DFT results

Calculations on the reaction O-[C2H6ClSi]* + Hf(NMe2)4 → O-Hf(NMe2)3* + [C2H6ClSi]NMe2 (Hf(NMe2)4 = tetrakis(dimethylamido)hafnium) at a full inhibitor layer of dichlorodimethylsilane (bound by SiMe2Cl2 + H* → SiC2H6Cl* + HCl; 3.3 per nm²) on non-crystalline HfO₂ with 6.7 surface OH groups per square nanometer (supercell area of 1.19 nm²) with r2SCAN+rVV10 (remark: an unconfirmed saddle; one patch of a glass that a learned potential made) yield a r‡(Si–N) for the reacting atoms of 2.76 Å, a r‡(Hf–O) for the reacting atoms of 4.72 Å, a r‡(Si–O) for the reacting atoms of 1.65 Å and a r‡(Hf–N) for the reacting atoms of 2.12 Å.
With r2SCAN+rVV10, we obtain for the reaction [C5H7O2]* + Ru(cymene)(chd) → [C5H7O2]Ru(cymene)* + chd (Ru(cymene)(chd) = (1,3-cyclohexadiene)(p-cymene)ruthenium) at a full inhibitor layer of acetylacetone (enol) (bound by Hacac → C5H7O2* + ½ H2; 3.4 per nm²), less one molecule per cell, on clean TiN(100) (supercell area of 1.78 nm²) (remark: not checked against measurements; a higher saddle may lie on the way; from a constrained structure, not a true saddle) a transition-state energy relative to the separated reactants of 2.20 eV.